Within LDA, orthorhombic Zr₂CN (Pnma, no. 62) is found to have a density of states within about 0.4 eV of the Fermi level of 0.344 states/eV per atom.
AuBi (P4/mmm) was studied in LDA, where its density of states within about 0.4 eV of the Fermi level equals 0.424 states/eV per atom.
Within r2SCAN, trigonal ordered Zr₅Al₀.₅Ga₀.₅Pb₃ (P-31m, no. 162) is found to have a density of states within about 0.4 eV of the Fermi level of 0.579 states/eV per atom.
hexagonal TaW₂N₃ (P-62c, no. 190) (+2.4% biaxial strain in the (0001) plane, other dimensions held) was studied in PBE, where its density of states within about 0.4 eV of the Fermi level equals 0.498 states/eV per atom, its energy relative to the unstrained cell equals 28.73 meV/atom and its mean in-plane stress, positive in tension equals 17.74 GPa.
Within LDA, Sn7S2Se5 (C2/m) (on the lattice of Ge7S2Se5) is found to have a density of states within about 0.4 eV of the Fermi level of 0.149 states/eV per atom.
tetragonal RuCo₂TiSi₈ (P4/mmm, no. 123) was studied in LDA, where its density of states within about 0.4 eV of the Fermi level equals 0.290 states/eV per atom.
Within PBE, Hf3Ta2WN6 (P-6) (+2.4% uniaxial strain along [1-100]) is found to have a density of states within about 0.4 eV of the Fermi level of 0.236 states/eV per atom, an energy relative to the unstrained cell of 7.785 meV/atom and a uniaxial stress, positive in tension of 8.812 GPa.
Within LDA, Ge2SbGaTe5 (P3m1) (P3m1 order with 30% unlike pairs) is found to have a density of states within about 0.4 eV of the Fermi level of 0.340 states/eV per atom and an energy relative to the P3m1 order with 20% unlike pairs of 2.048 meV/atom.
Within PBE, Ti3AlSi2 (P63/mmc) is found to have a density of states within about 0.4 eV of the Fermi level of 0.605 states/eV per atom.
trigonal ordered NbS₀.₂₅Se₁.₇₅ (P3m1, no. 156) (-2% biaxial strain in the (0001) plane) was studied in rev-vdW-DF2 (remark: doubtful), where its density of states within about 0.4 eV of the Fermi level equals 0.683 states/eV per atom.
Within PBEsol, orthorhombic TiNb₅N₆ (Cmmm, no. 65) is found to have a density of states within about 0.4 eV of the Fermi level of 0.473 states/eV per atom.
ZrNbN2 (Imma) (-0.5% uniaxial strain along [100]) was studied in r2SCAN, where its density of states within about 0.4 eV of the Fermi level equals 0.384 states/eV per atom, its energy relative to the unstrained cell equals 0.351 meV/atom and its uniaxial stress, positive in tension equals -1.847 GPa.
hexagonal ZrCo₆Ge₃Si₃ (P-6m2, no. 187) (at 6 GPa) was studied in r2SCAN, where its density of states within about 0.4 eV of the Fermi level equals 0.541 states/eV per atom.
TiSnS4 (Cm) was studied in PBE+D3(BJ), where its density of states within about 0.4 eV of the Fermi level equals 0.197 states/eV per atom.
monoclinic WMo₂VTeO₇ (Cm, no. 8) was studied in r2SCAN+rVV10, where its density of states within about 0.4 eV of the Fermi level equals 0.152 states/eV per atom.
monoclinic ordered MoS₀.₇₅Te₁.₂₅ (Pm, no. 6) was studied in r2SCAN, where its density of states within about 0.4 eV of the Fermi level equals 0.297 states/eV per atom.